First-principles data

## HCl-modified a-InGaZnO4 (6.0 HCl per nm² added to the bare surface), recoil ejection of H2O from the surface, kick along the outward normal to the group H2O as a whole, which has 1 O-Ga bond to the surface and whose O lies 1.87 Å below the highest atom, 1.16 nm² cell at 0 K, one trajectory after a recoil of 2.936 eV
r²SCAN molecular dynamics results
remark: may be off, as the trajectory didn't conserve energy well; a learned potential made the glass
greatest force pulling the H2O back: 1.99 eV/Å
rise of the H2O at the greatest force: 0.62 Å
angle of its flight from the normal (as the H2O comes clear): 14 degrees
kinetic energy of its lateral motion (as the H2O comes clear): 0.02 eV
kinetic energy of its rotation and vibration (as the H2O comes clear): 0.14 eV
kinetic energy of the slab (as the H2O comes clear): 0.24 eV